Computed values

With r2SCAN molecular dynamics, we obtain for the recoil ejection of O from the surface of a-HfO2 (6.7 OH/nm²) (1.19 nm² slab at 0 K, O launched along the outward normal from 3.17 Å below the top atom, 3 bonds to substrate Hf) (remark: not checked against measurements; a weaker kick sends it skimming sideways, and might free it in the end; a learned potential made the glass) a minimum recoil energy for ejection of 12.0 eV and a recoil-threshold to frozen-atom-removal energy ratio of 1.22.
Calculations on C on Si's site next to C on Si's site in alpha-quartz SiO2 (P3221) (in its lowest form at each charge) with r²SCAN (remark: depends on the cell's size; the pair may not be bound; not checked against measurements) yield a (0/+1) level relative to the valence band maximum of 1.84 eV, a pressure coefficient of ε(+1/0) − E_V of -230 meV/GPa and a pressure coefficient of the (+1/0) transition level relative to the conduction band, as depth below the CBM of 323 meV/GPa.
With r2SCAN+rVV10, we obtain for an S vacancy near the interface of amorphous HfO2 on one-layer MoS2 (1.5 Å into the monolayer MoS2 from interface 2, total charge +1, reaction: H in the S vacancy → the vacancy + H on a nearby anion) (remark: one path at one site in one model; not checked against measurements) a forward reaction barrier of 1.67 eV.
With PBE0-D3(BJ)//ωB97X-D3(BJ), we obtain for RuOF4 + SiH2Cl2 → RuO(SiHCl2)F3 + HF (silylation, gas phase) (remark: not checked against measurements; a species has a lower, rearranged form) a ΔH_rxn at 298 K of -102.0 kJ mol⁻¹.
With r²SCAN, we obtain for substitutional antimony on the nitrogen site in aluminum nitride (total magnetization (μB): 0 for q = +6, 1 for q = +5) (remark: one charge is never the lowest (negative U); an unsure charge correction; such values missed their lab check) a full width at half maximum of the emission band at 0 K for electron capture at charge +6 of 0.52 eV.
With RPBE//r2SCAN+rVV10, we obtain for the reaction O-H* + SiH2Cl2 → O-SiH2Cl* + HCl (first ligand exchange) on Ge(100)-(2×1), OH + H on every dimer, non-alternating (all OH on the same side of the dimer row) (periodic surface cell, 1.28 nm²) (remark: r2SCAN+rVV10 missed its lab check on barriers) a forward activation energy, maximum minimum-to-transition-state rise of 0.46 eV, a transition-state energy relative to the separated reactants of 0.71 eV, a back-reaction barrier (largest minimum-to-saddle climb) of 0.42 eV and a max(E_j − E_i) over all states i and later states j of the reaction path, including the desorbed state of 0.71 eV.
With HSE06-D3(BJ)//r2SCAN+rVV10, we obtain for the etch step (*Si)Ge(OH)3 + H2O(g) + H2O(g) → *SiH + Ge(OH)4(g) + H2O(g) (H2O breaking the last Ge-Si back bond, with a second H2O as the proton's relay; once the site has reacted with 2 H2O) on H-terminated Si0.5Ge0.5(100)-(2×1) with one H per dimer atom (four-coordinate Ge site, Ge-O = 1.78/1.79/1.80 Å and Ge-Si = 2.39 Å in the initial state, 2.39 Å bond dissociates, 1.22 nm² periodic cell) (remark: not checked against measurements; one random arrangement of the alloy) a combined adsorption energy E_ads of both molecules in the pre-reaction complex (negative if favourable) of -1.04 eV.
With RPBE//r2SCAN+rVV10, we obtain for the reaction O-H* + Zr(NMe2)4 → O-Zr(NMe2)3* + HNMe2 (first ligand exchange) on hydroxylated anatase TiO2(001) surface with a terminal OH density of 4.7 nm⁻² (periodic surface cell, 1.28 nm²) (remark: not checked against measurements; other bonds change too) a reaction energy from separated reactants to separated products of -1.41 eV, a pre-desorption reaction energy, from separated reactants to adsorbed products of -1.26 eV and an energy needed to release the adsorbed product into the gas phase of -0.14 eV.
With PBEsol ΔSCF on r2SCAN+rVV10 geometries, we obtain for a surface Si atom (bonded to 3 N, and to C of the adsorbate; 0.2 Å below the adsorbate-free surface's top heavy atom; one of 2 alike) beside reacted Pt(MeCp)Me3 (split into C9H15Pt (on N and Si) and H (on N)) on clean β-Si3N4(0001) slab (coverage = 0.67/nm2) (remark: its lab check passed, but had no case like this; the surface is metastable, as it has a lower form; other products may be lower) a Si 2p3/2 core-level binding energy (CLBE, from the surface's pre-adsorption vacuum level, aligned to one measured peak) of 107.01 eV and a Si 2p3/2 chemical shift referenced to the substrate's own Si 2p3/2 line of 0.29 eV.
With DFT-LDA, we obtain for PbTiO3 (perovskite) (pseudomorphic (110) layer, equibiaxial strain 0%, crystal symmetry P1, pseudocubic axis convention a ≤ b) (remark: not checked against measurements; the cell is polar, so this may be a frozen ferroelectric's response) an ionic polarization calculated from formal charges of 46.4 μC/cm².
Calculations on an O atom (of a hydroxyl; neighbours Ga at 1.93 Å (which has 4 O), Ga at 2.17 Å (5 O); H at 0.971 Å; 0.97 Å from the defect) at interstitial H (charge +1; as a hydroxyl; nearest metals Ga at 2.4 Å, Ga at 2.7 Å, Ga at 2.7 Å, Ga at 3.4 Å and In at 3.5 Å) in amorphous multicomponent oxide with In, Ga and Zn cations in a mole ratio of 2:3:1 with LAK on r2SCAN geometries (remark: such values missed their lab check; a learned potential made the glass) yield a ¹⁷O C_Q of -5.99 MHz and an electric-field-gradient (EFG) asymmetry η of 0.51.
Calculations on a pair made of substitutional calcium on the gallium site and substitutional magnesium on the gallium site in gallium(III) nitride (ground-state structure at each charge state q) with DD-r2SCAN (remark: not checked against measurements) yield a (-1/0) level relative to the valence band maximum of 0.68 eV, a pressure coefficient of ε(0/-1) − E_V of -3 meV/GPa and a pressure coefficient of the (0/-1) transition level relative to the conduction band, as depth below the CBM of 40 meV/GPa.